DFT results

Within HSE06 + SOC, Ge/Si0.15625Ge0.84375 on Ge(001) is found to have a barrier height for electrons going from the first layer to the second layer of 0.0280 eV, a barrier height for holes going from the first layer to the second layer of 0.0999 eV, a computed bandgap of the first layer of 0.716 eV and a computed bandgap of the second layer of 0.844 eV.
Within r2SCAN+rVV10, a film of Al(110) on CoAl2O4(110) is found to have a shortest interfacial contact distance of 1.73 Å and a dipole-induced potential shift at the interface of -0.534 eV.
Within DFT-r2SCAN, a (10-11)-oriented surface of LiSr2Ni16 (R3m) is found to have a γ_surf of 1.5 J/m^2.
Within r2SCAN+rVV10, Fm-3m TbN(100) on Fd-3m Ge(100) is found to have a separation work of 1.11 J/m^2, a shortest interfacial contact distance of 1.97 Å and a dipole-induced potential shift at the interface of -1.48 eV.